Y_1 on Cu(100) by RPBE (remark: the same calculation in r2SCAN+rVV10 missed its lab check on barriers) → hopping barrier along the easiest diffusion direction 0.269 eV
isolated Na adatom on Cl-terminated Si(100)-(2×1) (one Cl per dimer atom) by HSE06//r2SCAN+rVV10 (remark: the same calculation in r2SCAN+rVV10 missed its lab check on barriers; may depend on the cell and k-mesh) → hopping barrier along the easiest diffusion direction 0.560 eV
isolated Mo_ad on Pt(111) (biaxial tension, ε = 3%) by PBEsol (remark: not checked against measurements) → hopping barrier along the easiest diffusion direction 0.667 eV
single Co adatom on the Mo_0.75Ti_0.25 top layer of Mo(110) by PBEsol (remark: not checked against measurements; functionals disagree on its spin; the added element's arrangement is assumed) → hopping barrier along the easiest diffusion direction 0.693 eV
Ga_1 on Pd(100) by PBEsol (remark: the same calculation in r2SCAN+rVV10 missed its lab check on barriers) → hopping barrier along the easiest diffusion direction 0.966 eV, exchange diffusion barrier with a surface atom 0.801 eV
single B atom adsorbed on clean orthorhombic NiSi(010) (Pnma axes, b shortest) by rev-vdW-DF2 (remark: the same calculation in r2SCAN+rVV10 missed its lab check on barriers; a lower route may have been missed; it lies within the top layers, so is no ordinary adatom; probably depends on the cell's size; the thin slab distorts; the surface is metastable, as it has a lower form) → hopping barrier along the easiest diffusion direction 0.702 eV, adatom migration barrier for hopping in the second most favorable direction 1.162 eV